First-principles data

Within r2SCAN+U, magnesium nickel oxide (MgNi2O3) [Immm] (at 300 K) is found to have a lattice thermal conductivity of 35 W m⁻¹ K⁻¹, a lattice thermal conductivity κ_pure of isotopically pure material of 36 W m⁻¹ K⁻¹, a lattice thermal conductivity at a crystallite size of 100 nm of 14 W m⁻¹ K⁻¹, a lattice contribution to the thermal diffusivity of 9.9 mm²/s, a constant-volume heat capacity of 3.54 MJ/(m³ K) and a specific-heat-weighted anharmonic phonon linewidth in percent of frequency of 1.1. Within r2SCAN, copper zinc oxide (Cu2ZnO4) [R3m] (at 300 K) is found to have a lattice thermal conductivity of 17 W m⁻¹ K⁻¹, a lattice thermal conductivity κ_pure of isotopically pure material of 17 W m⁻¹ K⁻¹, a lattice thermal conductivity at a crystallite size of 100 nm of 8.4 W m⁻¹ K⁻¹, a lattice contribution to the thermal diffusivity of 5.3 mm²/s, a constant-volume heat capacity of 3.25 MJ/(m³ K) and a specific-heat-weighted anharmonic phonon linewidth in percent of frequency of 1.4. Within r2SCAN+U, magnesium zinc cobalt oxide (Mg6ZnCoO8) [P4/mmm] (at 300 K) is found to have a κ_lat (a axis) of 27 W m⁻¹ K⁻¹, a κL along b of 27 W m⁻¹ K⁻¹ and a lattice thermal conductivity along the c axis of 21 W m⁻¹ K⁻¹. Within r2SCAN+U+rVV10, cobalt manganese oxide (CoMnO4) [Pmc2_1] (at 300 K) is found to have a κ_lat (a axis) of 180 W m⁻¹ K⁻¹, a κL along b of 160 W m⁻¹ K⁻¹ and a lattice thermal conductivity along the c axis of 4.7 W m⁻¹ K⁻¹.